compound  space group  functional  cell volume per atom [Å^3/atom]
LaPdAuZn  R3m  r²SCAN  21.4
ZnScF5  C2/c  r²SCAN  13.4
Ge2S3Br2  P-1  r²SCAN+rVV10  27.6
Nb5In2Ga  I4/mcm  r²SCAN  18.4
Ti5CuGa4  P4/mmm  r²SCAN  15.2
Cs2PbFeCl6  Immm  r²SCAN+U+rVV10  29.8
Tl3NpSe4  C2/c  r²SCAN+rVV10  29.7
Au3Ge2  Cmcm  r²SCAN  19.0